tetragonal Sr2TeS [#123] by PET-OMAD-S (machine-learned potential) => G_Hill 26.29 GPa, VRH-averaged elastic modulus E 66.07 GPa, highest Γ-point phonon frequency of the simulation cell 172.1 1/cm, energy of mixing ΔE_mix (reference states: SrS and SrTe, both in space group Fm-3m) 96.16 meV per atom, polycrystalline Poisson's ratio ν (Hill average) 0.257, polycrystalline longitudinal elastic wave velocity vl 4.270 km/s